DFT results

Te (tellurium) [No. 221] was studied in r2SCAN meta-GGA, where its average DOS within approximately ±0.2 eV of the Fermi level equals 0.562 states/eV per atom and its average band velocity magnitude at E_F equals 15.66 10⁵ m/s.